## amorphous InGaZnO4, Zn atom (bonded to 5 O; 3.82 Å from the defect) at an O vacancy holding one H (charge +1; as H on metal; the missing O was bonded to 3 In and 1 Ga; nearest metals In at 1.9 Å, In at 2.1 Å, Ga at 2.4 Å, In at 2.4 Å and Ga at 3.3 Å)
HSE06 on r2SCAN geometries results
remark: such values missed their lab check; a learned potential made the glass; includes a lasting rearrangement of the glass
⁶⁷Zn quadrupole coupling constant (C_Q): -13.9 MHz